DFT results

BaSb2B2O7 in R32, positive charge carriers (holes) by r2SCAN with spin–orbit coupling -> Seebeck coefficient at 600 K (doping 1e+18 per cm³) 613 μV/K, Seebeck coefficient at 600 K (doping 1e+19 per cm³) 415 μV/K, Seebeck coefficient at 600 K (doping 1e+20 per cm³) 224 μV/K, Seebeck coefficient at 600 K (doping 1e+21 per cm³) 68 μV/K
SrSi7N10 in Pc, electron transport by HSE06 with spin–orbit coupling -> Seebeck coefficient at 600 K (doping 1e+18 per cm³) -488 μV/K, Seebeck coefficient at 600 K (doping 1e+19 per cm³) -292 μV/K, Seebeck coefficient at 600 K (doping 1e+20 per cm³) -121 μV/K, Seebeck coefficient at 600 K (doping 1e+21 per cm³) -49 μV/K
PdGeSeS2 in C2/m, positive charge carriers (holes) by HSE06 with spin–orbit coupling -> Seebeck coefficient at 600 K (doping 1e+18 per cm³) 601 μV/K, Seebeck coefficient at 600 K (doping 1e+19 per cm³) 403 μV/K, Seebeck coefficient at 600 K (doping 1e+20 per cm³) 213 μV/K, Seebeck coefficient at 600 K (doping 1e+21 per cm³) 83 μV/K
yttrium niobium oxide Y3NbO7 in P-1, electron transport by r2SCAN with spin–orbit coupling -> Seebeck coefficient at 600 K (doping 1e+18 per cm³) -720 μV/K, Seebeck coefficient at 600 K (doping 1e+19 per cm³) -522 μV/K, Seebeck coefficient at 600 K (doping 1e+20 per cm³) -324 μV/K, Seebeck coefficient at 600 K (doping 1e+21 per cm³) -139 μV/K
KHSeO3 in P-1, holes by r2SCAN with spin–orbit coupling -> Seebeck coefficient at 600 K (doping 1e+18 per cm³) 771 μV/K, Seebeck coefficient at 600 K (doping 1e+19 per cm³) 572 μV/K, Seebeck coefficient at 600 K (doping 1e+20 per cm³) 374 μV/K, Seebeck coefficient at 600 K (doping 1e+21 per cm³) 174 μV/K
CuAuS4 in P2/c, electrons by r2SCAN with spin–orbit coupling (remark: The undoped crystal's own electrons and holes change the coefficient by 10 μV/K or more up to 10¹⁸ per cm³ at 300 K, up to 10¹⁹ at 600 K and up to 10²⁰ at 900 K, and the second set's often at heavier doping and lower temperature too. Those values hang on the gap, and on giving electrons and holes the same relaxation time. r2SCAN usually makes a gap too narrow. HSE06 gives these bands a gap of 0.71 eV) -> Seebeck coefficient at 600 K (doping 1e+18 per cm³) -70 μV/K, Seebeck coefficient at 600 K (doping 1e+19 per cm³) -190 μV/K, Seebeck coefficient at 600 K (doping 1e+20 per cm³) -251 μV/K, Seebeck coefficient at 600 K (doping 1e+21 per cm³) -96 μV/K
AuAg2PS4 in Fmm2, electron transport by r2SCAN with spin–orbit coupling -> Seebeck coefficient at 600 K (doping 1e+18 per cm³) -453 μV/K, Seebeck coefficient at 600 K (doping 1e+19 per cm³) -263 μV/K, Seebeck coefficient at 600 K (doping 1e+20 per cm³) -136 μV/K, Seebeck coefficient at 600 K (doping 1e+21 per cm³) -72 μV/K
Sn6SiO8 in F-43m, electron transport by HSE06 with spin–orbit coupling -> Seebeck coefficient at 600 K (doping 1e+18 per cm³) -607 μV/K, Seebeck coefficient at 600 K (doping 1e+19 per cm³) -409 μV/K, Seebeck coefficient at 600 K (doping 1e+20 per cm³) -218 μV/K, Seebeck coefficient at 600 K (doping 1e+21 per cm³) -67 μV/K
Sr6CaHfB6O18 in R-3, positive charge carriers (holes) by HSE06 with spin–orbit coupling (remark: The holes are so heavy that they may hop rather than move in bands, which the calculation assumes) -> Seebeck coefficient at 600 K (doping 1e+18 per cm³) 811 μV/K, Seebeck coefficient at 600 K (doping 1e+19 per cm³) 613 μV/K, Seebeck coefficient at 600 K (doping 1e+20 per cm³) 414 μV/K, Seebeck coefficient at 600 K (doping 1e+21 per cm³) 215 μV/K
calcium zinc oxide CaZn7O8 in P3m1, electron transport by r2SCAN with spin–orbit coupling -> Seebeck coefficient at 600 K (doping 1e+18 per cm³) -398 μV/K, Seebeck coefficient at 600 K (doping 1e+19 per cm³) -209 μV/K, Seebeck coefficient at 600 K (doping 1e+20 per cm³) -70 μV/K
SnHgCu2Te3Se in Cm, electron transport by r2SCAN with spin–orbit coupling (remark: The undoped crystal's own electrons and holes change the coefficient by 10 μV/K or more up to 10¹⁹ per cm³ at 300 K, up to 10²⁰ at 600 K and up to 10²⁰ at 900 K, and the second set's often at heavier doping and lower temperature too. Those values, of which some even have their sign reversed, hang on the overlap, and on giving electrons and holes the same relaxation time. r2SCAN can close a real gap. HSE06 gives these bands a gap of 0.15 eV) -> Seebeck coefficient at 600 K (doping 1e+18 per cm³) -9 μV/K, Seebeck coefficient at 600 K (doping 1e+19 per cm³) -16 μV/K, Seebeck coefficient at 600 K (doping 1e+20 per cm³) -67 μV/K, Seebeck coefficient at 600 K (doping 1e+21 per cm³) -33 μV/K
Sr2VN3 in Cmce, electrons by r2SCAN with spin–orbit coupling -> Seebeck coefficient at 600 K (doping 1e+18 per cm³) -608 μV/K, Seebeck coefficient at 600 K (doping 1e+19 per cm³) -411 μV/K, Seebeck coefficient at 600 K (doping 1e+20 per cm³) -221 μV/K, Seebeck coefficient at 600 K (doping 1e+21 per cm³) -73 μV/K